First-principles data

crystal, space group, system, theory, remark, substitution energy [eV]
BiAsSe, Pnma, "Te substituting for As, 1 in 8", PBEsol, -, 0.03
Sc2Rh5B2Si, P4/mbm, "Ga_B defect, on 1 of 8 sublattice sites", N12, doubtful: it includes the strain energy of another functional's geometry, 0.99
Pb3O4, Pbam, "Na substituting for Pb (site 1 of 2), 1 in 12", HSE06, doubtful: it includes the strain energy of another functional's geometry, 3.52
Ti4Ni2O, Fd-3m, "Mn substituting for Ni, 1 in 8", r2SCAN, -, 0.69
MgZn3Si2O8, Imm2, "Al_Mg defect, on 1 of 4 sublattice sites", PBEsol, -, 1.46
Ta2Si (ditantalum silicide), I4/mcm, "Cu_Si defect, on 1 of 8 sublattice sites", PBEsol, -, 1.31
Ga7AlN6P2, Cm, "C substituting for P (next to 1 Al and 3 Ga), 1 in 4", r2SCAN, -, 0.98
FeRh4Si2, R-3m, "Ni_Fe defect, on 1 of 4 sublattice sites", PET-OMat-S (machine-learned potential), -, 0.05